Computed values

1. V_O–F complex near the o-Hf0.5Zr0.5O2(100)/a-SiO2 interface, d = 5.9 Å from interface 1, in the o-Hf0.5Zr0.5O2 region: r²SCAN (remark: one site in one model; not checked against measurements) binding energy of F relative to a free F atom (positive if bound), charge state +1 before and after binding 7.22 eV, binding energy of F relative to a free F atom (positive if bound), charge state 0 before and after binding 6.22 eV, binding energy (positive if bound) relative to a free F atom (Fermi level at the VBM of orthorhombic Hf0.5Zr0.5O2) 4.40 eV, binding energy (positive if bound) relative to a free F atom (Fermi level at mid-gap of orthorhombic Hf0.5Zr0.5O2) 6.63 eV, binding energy (positive if bound) relative to a free F atom (Fermi level at the CBM of orthorhombic Hf0.5Zr0.5O2) 5.86 eV
2. F-decorated N dangling bond with two Si neighbours near the interface of Si3N4 on the polar surfaces of Al0.25Ga0.75N, 3.3 Å into the a-Si3N4 layer from interface 1 with the (0001) metal face of Al0.25Ga0.75N: HISS (remark: one site in one model; the defect moves or rebonds away from this site; the site was built around H, so may be tight; a lower structure may be missing; the passivant doesn't stay bonded at the defect; not checked against measurements) binding energy of F relative to a free F atom (positive if bound), charge state -1 before and after binding 1.94 eV, binding energy relative to an isolated F atom with the Fermi level at midgap of Al0.25Ga0.75N (positive = bound) 1.94 eV, fluorine binding energy referenced to the isolated atom in the n-type limit (Fermi energy at the CBM of Al0.25Ga0.75N, positive if favorable) 4.13 eV
3. •N≡Ga3 dangling bond with an added F, near the interface of SiO2 on polar-face GaN, in the GaN, 1.0 Å away from interface 2 with SiO2, nitrogen face (000-1): HISS (remark: one site in one model; the site was built around H, so may be tight; a lower structure may be missing; not checked against measurements) binding energy of F relative to a free F atom (positive if bound), charge state 0 before and after binding 1.93 eV, E_b vs. free F atom (E_F = E_V of GaN, positive when bound) 1.93 eV